zinc-blende aluminum phosphide, Sb at the P position, neutral, 1e20 defects/cm³, 300 K, relaxation-time approximation
functional: r2SCAN + T-matrix and Boltzmann transport
remark: this method missed its lab check
50% accumulation frequency of the lattice thermal conductivity: 3.8 THz
phonon mean free path at 50% cumulative thermal conductivity: 83 nm

β-Si3N4 in P63/m, Ca on Si's site, charge -2, no free-carrier scattering, 1e20 defects/cm³, 300 K, relaxation-time approximation
functional: PBEsol (partly with r2SCAN force constants) + T-matrix and Boltzmann transport
remark: the same calculation in r2SCAN missed its lab check on dopants that give free carriers; the defect's scattering is probably a little low; this method makes the pure crystal's conductivity far too high
50% accumulation frequency of the lattice thermal conductivity: 3.9 THz
phonon mean free path at 50% cumulative thermal conductivity: 56 nm

zinc-blende silicon carbide, Pt at the C position, charge +1, 1 unpaired electron, no free-carrier scattering, 1e20 defects/cm³, 300 K, relaxation-time approximation
functional: PBEsol (partly with r2SCAN force constants) + T-matrix and Boltzmann transport
remark: the same calculation in r2SCAN missed its lab check on dopants that give free carriers; the defect's scattering is probably a little low; leaves out scattering by the defect's spin or reorientation; from a small supercell, whose images affect the defect strongly; rough, as it relaxed to another structure than r2SCAN's; that move may be an artifact of one k-point; rough, as its distortion may be an artifact of one k-point
50% accumulation frequency of the lattice thermal conductivity: 5.8 THz
phonon mean free path at 50% cumulative thermal conductivity: 120 nm

wurtzite gallium nitride in P63mc, Co at the Ga position, charge -1, 3 unpaired electrons, no free-carrier scattering, 1e20 defects/cm³, 300 K, relaxation-time approximation
functional: PBEsol (partly with r2SCAN force constants) + T-matrix and Boltzmann transport
remark: the same calculation in r2SCAN missed its lab check on dopants that give free carriers; the defect's scattering is probably a little low; leaves out scattering by the defect's spin or reorientation
50% accumulation frequency of the lattice thermal conductivity: 2.6 THz
phonon mean free path at 50% cumulative thermal conductivity: 540 nm

MgO in Fm-3m, Pt on Mg's site, neutral, 2 unpaired electrons, 1e20 defects/cm³, 300 K, relaxation-time approximation
functional: HSE06 (partly with r2SCAN force constants) + T-matrix and Boltzmann transport
remark: the same calculation in r2SCAN missed its lab check; leaves out scattering by the defect's spin or reorientation
50% accumulation frequency of the lattice thermal conductivity: 7.2 THz
phonon mean free path at 50% cumulative thermal conductivity: 21 nm

zinc-blende gallium phosphide in F-43m, interstitial Cu, charge +1, no free-carrier scattering, 1e20 defects/cm³, 300 K, relaxation-time approximation
functional: HSE06 (partly with r2SCAN force constants) + T-matrix and Boltzmann transport
remark: the same calculation in r2SCAN missed its lab check on dopants that give free carriers; the defect's scattering is probably a little low; may not be converged in the phonon mesh
50% accumulation frequency of the lattice thermal conductivity: 1.4 THz
phonon mean free path at 50% cumulative thermal conductivity: 570 nm

diamond (carbon), interstitial N, neutral, 1 unpaired electron, 1e20 defects/cm³, 300 K, relaxation-time approximation
functional: PBEsol (partly with r2SCAN force constants) + T-matrix and Boltzmann transport
remark: the same calculation in r2SCAN missed its lab check; leaves out scattering by the defect's spin or reorientation; from a small supercell, whose images affect the defect strongly
50% accumulation frequency of the lattice thermal conductivity: 6.1 THz
phonon mean free path at 50% cumulative thermal conductivity: 1400 nm

bixbyite indium oxide in Ia-3, P at the O position, charge +5, P relaxed off the site, like an interstitial beside a vacancy, no free-carrier scattering, 1e20 defects/cm³, 300 K, relaxation-time approximation
functional: r2SCAN + T-matrix and Boltzmann transport
remark: this method missed its lab check on dopants that give free carriers; the defect's scattering is probably a little low; may not be converged in the phonon mesh; rough, as an atom is too loosely held to be harmonic
50% accumulation frequency of the lattice thermal conductivity: 1.7 THz
phonon mean free path at 50% cumulative thermal conductivity: 34 nm

c-boron nitride, As at the B position, neutral, 1e20 defects/cm³, 300 K, relaxation-time approximation
functional: r2SCAN + T-matrix and Boltzmann transport
remark: this method missed its lab check
50% accumulation frequency of the lattice thermal conductivity: 5.8 THz
phonon mean free path at 50% cumulative thermal conductivity: 110 nm

indium gallium zinc oxide (ZnInGaO4) in R3m, B at the Ga position, ordered model, neutral, 1e20 defects/cm³, 300 K, relaxation-time approximation
functional: PBEsol (partly with r2SCAN force constants) + T-matrix and Boltzmann transport
remark: the same calculation in r2SCAN missed its lab check; the real, disordered material conducts heat much less well
50% accumulation frequency of the lattice thermal conductivity: 1.4 THz
phonon mean free path at 50% cumulative thermal conductivity: 260 nm

beta-gallium oxide, S at the O position, threefold (two octahedral Ga neighbors) O site, neutral, 1e20 defects/cm³, 300 K, relaxation-time approximation
functional: r2SCAN + T-matrix and Boltzmann transport
remark: this method missed its lab check
50% accumulation frequency of the lattice thermal conductivity: 2.2 THz
phonon mean free path at 50% cumulative thermal conductivity: 88 nm

diamond cubic Si in Fd-3m, B on Si's site, charge -1, no free-carrier scattering, 1e20 defects/cm³, 300 K, relaxation-time approximation
functional: PBEsol (partly with r2SCAN force constants) + T-matrix and Boltzmann transport
remark: the same calculation in r2SCAN missed its lab check on dopants that give free carriers
50% accumulation frequency of the lattice thermal conductivity: 1.9 THz
phonon mean free path at 50% cumulative thermal conductivity: 1000 nm